Computed values

* HfZrMoCu (P4mm): hybrid DFT (HSE06) density of states within about 0.2 eV of the Fermi level 0.690 states/eV per atom, mean Fermi velocity 4.607 10⁵ m/s